Within MACE-MPA-0 (machine-learned potential), Pt6Te3Se [No. 146] is found to have a Voigt–Reuss–Hill shear modulus of 22.41 GPa, a Hill-averaged Young's modulus of 62.28 GPa, a C11 of 127.9 GPa, a C12 of 75.77 GPa, a C13 of 63.23 GPa and a C33 of 197.0 GPa.
Within MACE-MPA-0 (machine-learned potential), Ce6Ga2ON [No. 225] is found to have a Voigt–Reuss–Hill shear modulus of 31.75 GPa, a Hill-averaged Young's modulus of 82.94 GPa, a Γ-point frequency of the computational cell's topmost phonon branch of 373.0 cm-1, a ΔE_mix vs. Pm-3m Ce3GaN and Pm-3m Ce3GaO of -1.796 meV atom⁻¹, a Hill-averaged Poisson ratio of 0.306 and a longitudinal sound speed in the polycrystalline material of 3.928 km/s.
NbMoN [No. 129] was studied in SevenNet-l3i5 (machine-learned potential), where its Voigt–Reuss–Hill shear modulus equals 101.3 GPa, its Hill-averaged Young's modulus equals 270.2 GPa, its C11 equals 362.4 GPa, its C12 equals 228.7 GPa, its C13 equals 209.4 GPa and its C33 equals 427.8 GPa.
NaLiTa2S4 [P-3m1] was studied in PET-MAD-S 1.6 (machine-learned potential), where its Voigt–Reuss–Hill shear modulus equals 55.35 GPa, its Hill-averaged Young's modulus equals 135.5 GPa, its C11 equals 174.7 GPa, its C12 equals 60.11 GPa, its C13 equals 34.57 GPa and its C33 equals 139.6 GPa.